Simulation summary

MgGeP2 [I-42d] / DFT (r2SCAN) / bulk modulus B$_0$: 71 GPa